[PET-OMAD-S (machine-learned potential)] Zr3InC in C2/m, no. 12, neutral Zr vacancy (14-fold site), 30-atom simulation cell, with respect to the elemental phases: formation energy = 2.46 eV
[MACE-MPA-0 (machine-learned potential)] Nb2VCr in Cmmm, no. 65: K0 = 195 GPa
[DFT-PBEsol] LiAgGa2Se4 in I-4, no. 82, Te-for-Se substitution, sublattice concentration 1/20: substitution energy E_sub = 0.57 eV
[DFT (LDA)] Ta4Al2CN (11-20) in P-3m1, no. 164, film 4.5 angstroms in thickness (remark: doubtful: it includes the strain energy of another functional's geometry): surface energy γ = 2.91 J m⁻²